| Crystal | Space group | Functional | Result |
|---|---|---|---|
| MnZr2Se4 | C2/m | DFT (r2SCAN) | maximum local moment m_max 4.16 μ_B; magnetization 0.00 T; absolute DOS spin polarization at EF 0.00 %; energetic preference for ferromagnetism over the lowest-lying alternative ordering -11 meV per magnetic atom |
| Ba₂Ir₃O₈ | P-1, #2 | DFT (r2SCAN) | maximum local moment m_max 0.46 μ_B; magnetization 0.18 T |